Calculated properties

| compound | system | method | remark | result |
|---|---|---|---|---|
| reaction 31 NiCp2(g) + 12 SiHCl3(g) + 167 H2(g) → Ni31Si12(s) + 155 C2H4(g) + 36 HCl(g) | - | r2SCAN+rVV10//rev-vdW-DF2 | this method missed its lab check, putting depositions too far uphill | electronic reaction energy -22.45 eV; reaction free energy with each gas at 1 bar (200 °C) -11.86 eV; reaction free energy with each gas at 1 bar (300 °C) -14.18 eV; reaction free energy with each gas at 1 bar (400 °C) -15.86 eV |
| bare NiAl (110) substrate | S atom (bonded to H and C, and to Ni of the surface) of intact adsorbed MeSH, adsorbate coverage of 1.08 per nm² | RPBE ΔSCF on r2SCAN+rVV10 geometries | not checked against measurements | core-level S 2p3/2 binding-energy shift (relative to S bonded to H and C in gaseous MeSH, after adding the adsorbate-free surface's work function) -1.07 eV |
| N loss from NH2N* to give NH2* and N* on N/Ti-terminated TiN(100) | - | RPBE//rev-vdW-DF2 | not checked against measurements | reaction energy (each species adsorbed separately) -0.36 eV |
| missing O atom with H added, near the boundary of amorphous Al2O3 on amorphous InGaZnO4 | depth in a-InGaZnO4 = 0.2 Å, relative to interface 1 | HISS | one site in one model; one charge is only metastable; the passivant doesn't stay bonded at the defect; its depth differs with its charge; the same calculation in HSE06 missed its lab check | transition level above valence band of amorphous InGaZnO4 (+3/+2) 4.68 eV |
| SiO2/Si0.75Ge0.25(001) stack with the Si0.75Ge0.25 coherently strained to silicon | Si atom (bonded to 3 Si at 2.34 to 2.39 Å and 1 As at 2.42 Å; bonded to the added As; 2.0 Å into the Si0.75Ge0.25 from the interface) at a Si dangling bond (backed by three Si) with As in place of the Si (charge 0; 0.6 Å into the Si0.75Ge0.25 from the interface) in a stack | r2SCAN ΔSCF on HSE06 geometries | atoms' shifts narrowly missed their lab check; one small model of the interface; the alloy is an ordered stand-in; the frozen core made Si's shifts 12% too large in test molecules | core-level Si 2p binding-energy shift (relative to the same atom without the defect) 0.26 eV |
| pristine Mo(110) | reaction [C6H5N]H* + Mo(NtBu)2(NMe2)2 → [C6H5N]Mo(NtBu)2(NMe2)* + HNMe2 (Mo(NtBu)2(NMe2)2 = bis(tert-butylimido)bis(dimethylamido)molybdenum) at a full inhibitor layer of aniline (bound by aniline → C6H6N* + ½ H2; 2.6 per nm²), 1.54 nm² slab cell, gas phase at 10 Pa | transition-state theory on optB88-vdW//r2SCAN+rVV10 | not checked against measurements; from a constrained structure, not a true saddle; with estimated vibrations | log10 of the net rate per site in s⁻¹, ignoring competing reactions (150 °C) -12.8; log10 of the net rate per site in s⁻¹, ignoring competing reactions (250 °C) -11.6; log10 of the net rate per site in s⁻¹, ignoring competing reactions (350 °C) -10.7 |
| gas-phase dissociation AlCl(OMe)⁺ → Al(OMe)⁺ + Cl | - | ωB97M-V//ωB97X-D3(BJ) | not checked against measurements | dissociation energy at 0 K 4.44 eV |
| amorphous InGaZnO_x (In/Ga/Zn molar ratio 3/2/1) | O atom (bonded to 1 In, 1 Ga and 2 Zn; 2.99 Å from the defect) at an O vacancy holding one H (charge -1; as H on metal; the missing O was bonded to 2 In and 2 Ga; nearest metals Ga at 2.0 Å, In at 2.1 Å, In at 2.2 Å, Ga at 2.2 Å and In at 3.5 Å) | r2SCAN | not checked against measurements; a learned potential made the glass; metals trap two of the electrons, and in HSE06 such forms are almost never as stable as charge +1; without the cell's charged background, about 0.2 eV higher per unit of positive charge; with the core hole its sign may differ | initial-state O 1s binding-energy shift (relative to its element's mean in the defect-free film) 0.13 eV; initial-state O 1s binding-energy shift (relative to the same atom without the defect) 0.02 eV |
| magnesium oxide | V_Mg–Li_Mg complex, lowest formation energy configuration for each q | HSEsol | the pair may not be bound; not checked against measurements | relaxation volume (charge -2, Fermi level at the valence band top) 4.2 Å³; relaxation volume (charge -2, Fermi level at the conduction band bottom) -16.1 Å³ |
| aminated (001) surface of monoclinic HfO2 with 3.8 bridging NH2 and 3.8 bridging OH groups per nm² | Hf atom (in Cl3Hf; bonded to 3 Cl, and to N and 2 O of the surface) of the adsorbed product of the step N-H* + HfCl4 → N-HfCl3* + HCl, adsorbate coverage of 0.95 per nm² | HSE06 ΔSCF on r2SCAN+rVV10 geometries | its lab check passed, but had no case like this; the surface is metastable, as it has a lower form; its calibration, in a metal, may not carry over; the product may have lower forms; less sure for a transition metal in a compound | core-level Hf 4f7/2 binding energy (from the vacuum level of the adsorbate-free surface, calibrated to one measured line) 20.95 eV |
| amorphous InGaZnO_x (In/Ga/Zn molar ratio 2/1/1) | O atom (bonded to 1 In, 1 Ga and 1 Zn; 2.47 Å from the defect) at an O vacancy holding one H (charge -1; as H on metal; the missing O was bonded to 2 Ga and 1 Zn; nearest metals Ga at 1.7 Å, Ga at 1.9 Å, Zn at 2.4 Å, Ga at 2.6 Å and Ga at 3.7 Å) | r2SCAN | not checked against measurements; a learned potential made the glass; the structure isn't a minimum in HSE06; metals trap two of the electrons, and in HSE06 such forms are almost never as stable as charge +1; without the cell's charged background, about 0.2 eV higher per unit of positive charge; with the core hole its sign may differ | initial-state O 1s binding-energy shift (relative to its element's mean in the defect-free film) -0.07 eV; initial-state O 1s binding-energy shift (relative to the same atom without the defect) -0.04 eV |
| cyclopentadiene (C5H6) on the mixed Al/Co termination of CoAl(110) | - | rev-vdW-DF2 | this method missed its lab check | adsorption energy (negative if bound) -2.00 eV; formation energy (against CH4(g) and H2(g)) 4.00 eV |
| free-standing Hf0.5Zr0.5O2 slab (parent phase: polar orthorhombic Pca21, orientation: (001), cation layers: 2) | P ∥ c, alternating Hf/Zr planes, 2 H2O(ads) per face and 1 H⁺ moved (P+ face → P− face) per 26 Å² | PBEsol on r2SCAN+rVV10 geometries | not checked against measurements; rough, as the bare film leaves this phase | energy change from the bare film (per cell, taking up H2O, negative if favorable) -5.227 eV |
| Al (fcc) Σ=3 asymmetric tilt boundary, GB planes (22-1)/(001), rotation axis [1-10] | - | RPBE | not checked against measurements | work of separation 1.38 J/m² |
| isolated neutral Mn–Pt diatomic system | spin-polarized (unrestricted), lowest state found | scalar-relativistic r2SCAN | - | net number of unpaired spins (0.3 Å apart) 1; net number of unpaired spins (0.35 Å apart) 1; net number of unpaired spins (0.4 Å apart) 3; net number of unpaired spins (0.45 Å apart) 3; net number of unpaired spins (0.5 Å apart) 3; net number of unpaired spins (0.6 Å apart) 3 |
| chlorine-terminated Ge(110) surface | reaction GeH4(g) + Cl* → H* + GeH3Cl(g) (exchange with a surface group; the two bonds swap partners) at a surface Ge atom, in-plane supercell area 1.36 nm² | transition-state theory on ωB97M-V//r2SCAN+rVV10 | not checked against measurements; includes the strain of a crowded layer | log10 of the rate of crossing the barrier in s⁻¹ (from the gas at 1 Torr, per free site, 300 °C) -14.0; log10 of the rate of crossing the barrier in s⁻¹ (from the gas at 1 Torr, per free site, 400 °C) -11.5; log10 of the rate of crossing the barrier in s⁻¹ (from the gas at 1 Torr, per free site, 500 °C) -9.6; log10 of the rate constant of crossing the barrier in s⁻¹ (from the adsorbed state, 300 °C) -7.1; log10 of the rate constant of crossing the barrier in s⁻¹ (from the adsorbed state, 400 °C) -4.5 |